Simulation summary

Task: estimate the DD-PBE0 on HSE06 geometries result for a vanadium interstitial defect in Si (charge +2, spin 3/2, about Td symmetry, nucleus: Si with 4 Si at 2.34 to 2.42 Å and 1 V at 2.48 Å, 2.48 Å from the atom with the most spin, mean of 4 alike) (remark: the isotropic part lacks core polarization).
Answer: ²⁹Si isotropic hyperfine coupling constant 12.9 MHz and silicon-29 dipolar hyperfine coupling constant (A∥ − A_iso)/2 -0.03 MHz

Q: What does r²SCAN give for V_O defect in amorphous Ga-Zn oxide, Ga/Zn = 5/1 (realization no. 2 of the 174-atom cell, electron chemical potential at the CBM, atomic reference ½O₂) (remark: a learned potential made the glass; not checked against measurements)?
A: The lowest defect formation energy over all sites, charge state +2 is 3.26 eV and the lowest defect formation energy over all sites, charge state 0 is 3.12 eV.

Task: estimate the scalar-relativistic r2SCAN result for a free pair of neutral nickel and xenon atoms (unrestricted formalism, lowest electronic state obtained).
Answer: net unpaired electron count at an internuclear distance of 2.6 Å 2 and net unpaired electron count at an internuclear distance of 2.8 Å 2

Q: What does PBEsol give for polar orthorhombic (Pca21) Hf0.5Zr0.5O2 with Sc on 6.25% of the cation sites, compensating vacancies on 1.56% of the O sites and uncompensated vacancies on 1.56% of the O sites (stress-free, one quasi-random Hf15Zr15Sc2O62 cell, single domain, axis 1 the long one and 3 along the polarization as counted from fluorite) (remark: not checked against measurements)?
A: The stiffness tensor element c44 is 80 GPa, the stiffness tensor element c55 is 80 GPa and the stiffness tensor element c66 is 114 GPa.

Task: estimate the HSE06+rVV10 on r2SCAN+rVV10 geometries result for lone zirconium adatom on suspended monolayer 1H-MoS₂ with one Mo vacancy and its entire first S coordination shell of six atoms also vacant (remark: the same calculation in r2SCAN+rVV10 missed its lab check; the saddle is unconfirmed; may not be converged; the empty opening is metastable).
Answer: energy at the penetration transition state, referenced to the free atom -8.36 eV and ETS for penetration vs. adatom on the pristine sheet -5.23 eV

Task: estimate the ωB97M-V//ωB97X-D3(BJ) result for gaseous Ga(vinyl)3 (name: trivinylgallium).
Answer: C 2p character of the orbital vacated on vertical ionization 62 %, H 1s character of the orbital vacated on vertical ionization 17 %, Ga 4p character of the orbital vacated on vertical ionization 12 %, C 2s character of the orbital vacated on vertical ionization 6 % and root-mean-square orbital radius r_rms of the electron removed by vertical ionization 2.1 Å

Q: What does r²SCAN give for a complex of a Si-for-Al substitution and a H interstitial defect (Si_Al–Hᵢ) in corundum (Al₂O₃) (charge -1, C3 symmetry, local vibrational mode: the highest of 2, mainly a stretch of Si-H) (remark: rough, as the stretch pulls hard on its neighbours)?
A: The deuterium isotopic shift Δν in the harmonic approximation (D substituted for the defect H) is -806.1 1/cm and the ratio of harmonic wavenumbers before and after replacing the H atom in the defect with deuterium is 1.398.

Task: estimate the B2GP-PLYP-D3(BJ)//ωB97X-D3(BJ) result for the gas-phase dissociative ionization e⁻ + TaFCl2 → TaFCl + Cl⁺ + 2 e⁻ (remark: not checked against measurements; a ground state's spin is unsure).
Answer: thermodynamic threshold (T = 0 K) 17.80 eV

Q: What does r2SCAN ΔSCF on r2SCAN+rVV10 geometries give for a C atom (in C3H7ClSi; bonded to 3 H and C) of reacted Si(nPr)Cl3 (split into C3H7ClSi (on Co) and 2 × Cl (on Co)) on adsorbate-free Co(0001) (coverage 1.19 × 10¹⁴ cm⁻²) (remark: its lab check passed, but had no case like this; other products may be lower; the hole is probably overscreened in this small cell; a charge-transfer final state, so the main line may lie higher)?
A: The Fermi-referenced C 1s XPS binding energy calibrated to a single measured peak is 285.27 eV.

Task: estimate the scalar-relativistic r2SCAN result for a free pair of neutral aluminum and rhodium atoms (lowest electronic state identified).
Answer: highest occupied molecular orbital energy at a separation of 0.2 Å -5.43 eV, highest occupied molecular orbital energy at a separation of 0.25 Å -5.24 eV, highest occupied molecular orbital energy at a separation of 0.3 Å -5.08 eV, highest occupied molecular orbital energy at a separation of 0.35 Å -4.92 eV, highest occupied molecular orbital energy at a separation of 0.4 Å -4.35 eV and highest occupied molecular orbital energy at a separation of 0.45 Å -4.21 eV

Q: What does HSE06 on r2SCAN geometries give for the CTB on (111) in cubic GaP [F-43m] (rotation twin, hole density of 10×10²⁰ /cm³ in the valence band) (remark: not checked against measurements; the cell has little or no gap)?
A: The fault energy per unit area is 16.4 mJ/m².

Q: What does PBEsol give for the polar Pca2₁ phase of ZrO₂ with 6.25 cat.% Si (in-plane lattice fixed to the polar phase's (001) plane at +3% biaxial strain, most stable orientation of this phase, one Zr₃₀Si₂O₆₄ special quasirandom structure) (remark: not checked against measurements; the best-oriented polar phase is strongly distorted)?
A: The energy relative to the monoclinic film is 72.0 meV per formula unit.